DFT results

compound	symmetry	case	method	remark	result
HfTiAg	P4/nmm, No. 129	-	PET-OMAD-S (machine-learned potential)	-	E_form -0.08 eV per atom
In2Ga5Sb7	R3m, No. 160	-	DFT (r2SCAN)	without LO-TO splitting	highest-frequency Γ mode without LO–TO splitting 219 cm⁻¹
Co2WSi6	C222, No. 21	-	rVV10	doubtful: it includes the strain energy of another functional's geometry	E_form 0.06 eV per atom
AlTiZnGa	Pmmm, No. 47	-	DFT (PBEsol)	without LO-TO splitting	highest-frequency Γ mode without LO–TO splitting 343 cm⁻¹
BaVNiP2	I-4m2, No. 119	+1.6% biaxial strain in the (110) plane, other dimensions held	DFT (PBEsol)	-	N(E) within ~0.2 eV of E_F 0.440 states/eV per atom; spin polarization around the Fermi energy 52.17 %; largest atomic spin magnetic moment 0.897 μB; strain energy per atom 5.486 meV per atom; mean in-plane stress (negative in compression) 2.841 GPa
NbAuAl2	P4/mmm, No. 123	-	hybrid DFT (HSE06)	-	N(E) within ~0.2 eV of E_F 0.226 states/eV per atom; average Fermi velocity 6.546 10⁵ m/s; Hill shear modulus 76.23 GPa; Hill-averaged Young's modulus 196.4 GPa; C11 250.7 GPa; C12 126.9 GPa
BaSrCdP2	Cmc21	-	hybrid DFT (HSE06)	-	E_form -1.04 eV per atom
Sc4Au3In	R-3m, No. 166	+1% biaxial strain in the (10-10) plane	DFT (r2SCAN)	-	cell volume per atom 20.3 Å^3/atom
TaIrGe	F-43m, No. 216	-	DFT (PBEsol)	-	static dielectric constant ε_0 25.8
VTiSiC3	P3m1	at 6 GPa	DFT (PBEsol)	without LO-TO splitting	highest-frequency Γ mode without LO–TO splitting 812 cm⁻¹
Ag2Bi2SeTe3	C2/m, No. 12	-	hybrid DFT (HSE06)	-	computed smallest direct gap 0.498 eV
La2Ni3P4	P-4m2	-	DFT (PBEsol)	-	minimum optical phonon frequency ω_min at the Γ point (imaginary modes negative) 82.67 cm⁻¹; phonon-limited basal-plane resistivity at 300 K 35.23 μΩ·cm; c-axis resistivity due to electron-phonon scattering at 300 K 53.75 μΩ·cm; electron-phonon interaction constant lambda 0.354; electron mean free path λ (300 K) 6.101 nm
BaSr3Mg2As4	Cm, No. 8	+0.75% uniaxial strain along [001]	DFT (PBEsol)	doubtful	static dielectric constant ε_0 16.2
η-AuSn4	Ccce, No. 68	-1.5% uniaxial strain along [100]	DFT (r2SCAN)	without LO-TO splitting	highest-frequency Γ mode without LO–TO splitting 138 cm⁻¹
HfMo2VC4	I4/mmm, No. 139	on the lattice of HfNb2VC4	DFT (r2SCAN)	-	N(E) within ~0.2 eV of E_F 0.559 states/eV per atom
BaRuAsO6	P312, No. 149	-	PBEsol+SOC	not the ground state	N(E) within ~0.2 eV of E_F 0.337 states/eV per atom; largest atomic spin magnetic moment 1.702 μB; largest orbital moment magnitude on any atom 0.051 μB
SrAl2P2	R-3m, No. 166	on the lattice of SrIn2P2	hybrid DFT (HSE06)	-	mean nearest-neighbour distance 2.701 Å; mean bond length between the Al site and its 4 nearest neighbours 2.597 Å
Hg2Ge2P3Sb	C2, No. 5	on the lattice of Cd2Ge2P3Sb	DFT (r2SCAN)	-	mean nearest-neighbour distance 2.432 Å; mean bond length between the Hg site and its 4 nearest neighbours 2.624 Å
LiTiRuSb	F-43m	-	AM05	-	directional harmonic mean hole mass ⟨1/m_h*⟩⁻¹ 0.780 mₑ
Cr2InGaO8	Imm2, No. 44	-	DFT (r2SCAN)	-	N(E) within ~0.4 eV of E_F 0.304 states/eV per atom; spin polarization around the Fermi energy 99.84 %; largest atomic spin magnetic moment 1.396 μB
AgHg2InSe4	I-42m	-	DFT (r2SCAN)	-	volumetric mass density 6.770 g/cc; mean nearest-neighbour distance 2.634 Å; unit cell dimension a 6.166 Å; cell parameter along the c axis 12.12 Å; Se–neighbour distance averaged over the 4 closest atoms 2.655 Å
MgNb2O5	Cmcm, No. 63	on the lattice of MgTi2O5	DFT (PBEsol)	without LO-TO splitting	highest-frequency Γ mode without LO–TO splitting 903 cm⁻¹
MgZn5Te6	P3m1, No. 156	-0.8% biaxial strain in the (10-10) plane	DFT (PBEsol)	doubtful	direction-averaged optical dielectric constant 8.352; isotropically averaged refractive index n(λ → ∞) 2.890
Ag2Sc2S3Se	C2, No. 5	+2% biaxial strain in the (001) plane	PBEsol0	-	computed E_g 3.34 eV
AuInS2	R-3m, No. 166	-	DFT (PBEsol)	doubtful	directional harmonic mean hole mass ⟨1/m_h*⟩⁻¹ 0.594 mₑ
Ga2Al4P5As	P3m1, No. 156	-	GFN1-xTB (tight binding)	-	minimum optical phonon frequency ω_min at the Γ point (imaginary modes negative) 44.49 cm⁻¹
In3Ga2As4Sb	R3m	-	optPBE-vdW	-	minimum optical phonon frequency ω_min at the Γ point (imaginary modes negative) 27.37 cm⁻¹
RuO4	C2/c, No. 15	at 6 GPa	r²SCAN+D3(BJ)	-	minimum optical phonon frequency ω_min at the Γ point (imaginary modes negative) 80.31 cm⁻¹
Ti2TaSn	Ama2, No. 40	-	WC	-	N(E) within ~0.2 eV of E_F 1.511 states/eV per atom
Ti2WNi	P4/mmm, No. 123	-	DFT (r2SCAN)	-	E_form -0.19 eV per atom
Sr2CaB2O6	C2/m, No. 12	-	DFT (PBEsol)	-	static dielectric constant ε_0 12.7
FeCo2Ir6	P-31m, No. 162	-	DFT (LDA)	not the ground state	computed E_g 0.00 eV